We ran r2SCAN+rVV10 on an N atom (bonded to 2 C and Al; accepting an H bond from O) of intact adsorbed Al(NMe2)3 on (OH + H)/Si(100)-(2×1) (one pair per dimer, all OH on one side of the row) (surface coverage 0.85 nm⁻²) (remark: the surface is metastable, as it has a lower form; at best metastable, as a reacted form is lower) and found that its shortest bond length N-C is 1.46 Å, its longest bond length N-C is 1.47 Å, its bond length N-Al is 1.86 Å, its hydrogen-bond length from H to its acceptor (accepted from O) is 1.56 Å and its height above the adsorbate-free surface's top heavy atom is 1.5 Å.